amorphous GaZnO_x (Ga/Zn = 1/5), Ga atom (neighbours O at 1.83, 1.85 and 1.90 Å; H at 1.65 Å; nearest metal Ga at 3.09 Å; 1.65 Å from the defect) at an O vacancy holding one H (charge +1; as H on metal; the missing O was bonded to 1 Ga and 2 Zn; nearest metals Ga at 1.8 Å, Zn at 1.9 Å, Zn at 2.4 Å, Zn at 3.3 Å and Zn at 3.6 Å) by r2SCAN (remark: such values missed their lab check; a learned potential made the glass) => ⁷¹Ga quadrupolar coupling constant C_Q -7.8 MHz, η (EFG) 0.80
NH3 adsorbed on Mo(110) precovered with 1.7 acac per nm², 1.75 nm² cell, acac: acetylacetonate by rev-vdW-DF2 (remark: this method missed its lab check on clean surfaces; the search may have missed a lower arrangement of the layer) => adsorption energy E$_{ads}$ (negative = bound) -0.99 eV
ZnSe (F-43m) with In on 3.12% of the Zn sites (6.9×10²⁰ cm⁻³), periodic array of neutral dopants, at the undoped r2SCAN lattice, no spin-orbit coupling by LAK on r2SCAN geometries (remark: not checked against measurements; its carriers are neither clearly free nor bound) => E$_V$(doped) − E$_V$(undoped) with the host cores aligned -0.004 eV, spectral weight retained by the valence band edge 99 %, In share of the VB edge 0.4 %, energy of the minority-spin valence band edge relative to the majority-spin edge 0.012 eV
O vacancy with added 2 F near the interface of SiO2 on Si(001) (model 3), 0.3 angstroms inside the silicon from interface 1 by HSE06 (remark: one site in one model; this method missed its lab check) => isotropic Si-29 hyperfine coupling constant of the atom with the largest spin density, charge state +1 -214.2 MHz